CsLa5Ni12Ge12 [P2/c] was studied in r2SCAN, for its lowest face, where its surface energy equals 0.39 J/m^2 and its workfunction ϕ equals 0.92 eV.